[r²SCAN+U] Li2FeTeO6 (P1): Fe-site V_zz = 0.89 ×10²¹ V/m², EFG asymmetry parameter η at the Fe site = 0.81, Te-site V_zz = -12.2 ×10²¹ V/m², EFG asymmetry parameter η at the Te site = 0.08
[r²SCAN] orthorhombic Pb2Sb2O7 (Ima2, No. 46): electron effective mass m_e* along the b direction = 0.84 mₑ, effective electron mass in the c direction = 0.85 mₑ, electron effective mass m_e* along the a direction = 0.88 mₑ
[r²SCAN] Pt5Pd5V (P1, No. 1): V 3d contribution to N(E_F) in states per eV per V atom = 1.25, Pd 4d contribution to N(E_F) in states per eV per Pd atom = 0.80, Pt 5d contribution to N(E_F) in states per eV per Pt atom = 1.02
[r²SCAN] MgSrSi (Pnma, No. 62): electron effective mass m* = 0.31 mₑ
[r²SCAN] Sr2CaPd6Pt3 (R-3m): interband imaginary permittivity ε″ at 3 eV = 9.8, interband imaginary permittivity ε″ at 5 eV = 5.1
[HSE06] SrB4O6F2 (P-1, No. 2): calculated band gap = 7.77 eV
[r²SCAN] NbTaCu3O8 (P1, No. 1): m*_h (4° off [1−1−1]) = 3.7 mₑ, m*_h (22° off [11−1]) = 8.0 mₑ, m*_h (23° off [1−11]) = 10 mₑ
[r²SCAN] Zn2CuPd (Fm-3m, No. 225): C_abs/V of a small sphere in water (400–700 nm) = 41 μm²/μm³, C_abs/V of a small sphere in water (700–1350 nm) = 0.53 μm²/μm³
[r²SCAN] La2HfSe5 (Pnma): volume = 25.0 Å³/atom
[r²SCAN] TaTiSi2As2 (P4mm, No. 99): mean interband ε″ (800–2500 nm) = 17
[r²SCAN] Cs3NaTc2O8 (C2/m): per-atom electron population of the occupied Cs(5p) states = 5.9, band center ε_5p − E_VBM of occupied Cs states = -9.04 eV, per-atom electron population of the occupied Tc(4d) states = 4.5, band center ε_4d − E_VBM of occupied Tc states = -6.50 eV, per-atom electron population of the occupied O(2p) states = 4.9, band center ε_2p − E_VBM of occupied O states = -4.70 eV
[r²SCAN shifted to the HSE06 gap] ZnCaGe2N4 (I-4, No. 82): refractive index perpendicular to the c axis at 589 nm = 2.36, c-axis refractive index at 589 nm = 2.32
[r²SCAN+U] Fe7H4P6O24 (P-1, No. 2): electron density-of-states effective mass = 13 mₑ, conduction band effective density of states N_c at 300 K = 1.1e+21 cm^-3, E(next same-spin CB) − E(lowest CB) = 0.18 eV, energy separation to the opposite-spin conduction band minimum = 0.14 eV, valence-band density-of-states effective mass = 18 mₑ, N_v at 300 K = 2e+21 cm^-3
[r²SCAN] SnMgLa (P4/nmm, No. 129): N(E_F) with SOC = 0.31 per eV per atom
[r²SCAN] Zn3Hf5 (P4/mmm, No. 123): volume = 19.1 Å³/atom
[r²SCAN] ordered Ni3In0.5Al0.5 (P4/mmm, No. 123): per-atom electron population of the occupied Ni(3d) states = 8.9, DOS-weighted average of E − E_F over occupied Ni 3d states = -1.89 eV, per-atom electron population of the occupied In(5s) states = 1.3, DOS-weighted average of E − E_F over occupied In 5s states = -6.67 eV, per-atom electron population of the occupied In(5p) states = 2.4, DOS-weighted average of E − E_F over occupied In 5p states = -4.11 eV